Calculated properties

Q: What does DFT (r2SCAN) give for K2Tl3InBr6 (C2) (remark: without LO-TO splitting)?
A: The top zone-centre optical mode is 126 cm-1.

Task: estimate the PET-OMat-S (machine-learned potential) result for InGa3Sb4 (R3m) (remark: without LO-TO splitting).
Answer: top zone-centre optical mode 206 cm-1

Task: estimate the DFT (PBEsol) result for RbKNaAs (F-43m) (remark: without LO-TO splitting).
Answer: top zone-centre optical mode 140 cm-1

Q: What does hybrid DFT (HSE06) give for LaCoNiAs2 (I-4m2) (-3% uniaxial strain along [001], other dimensions held) (remark: doubtful; without LO-TO splitting)?
A: The top zone-centre optical mode is 229 cm-1.

Task: estimate the PET-MAD-S 1.6 (machine-learned potential) result for CdPb3S3Se (R3m) (remark: without LO-TO splitting).
Answer: top zone-centre optical mode 243 cm-1

Q: What does DFT (r2SCAN) give for MoPt3Al2 (P4/mmm) (on the lattice of MoRh3Al2) (remark: without LO-TO splitting)?
A: The top zone-centre optical mode is 380 cm-1.

Task: estimate the DFT (r2SCAN) result for Cu3Sn (P6_3/mmc) (+2% biaxial strain in the (0001) plane, other dimensions held) (remark: without LO-TO splitting).
Answer: top zone-centre optical mode 211 cm-1

Task: estimate the DFT (r2SCAN) result for BaGeTeO6 (P-6c2) (remark: without LO-TO splitting).
Answer: top zone-centre optical mode 734 cm-1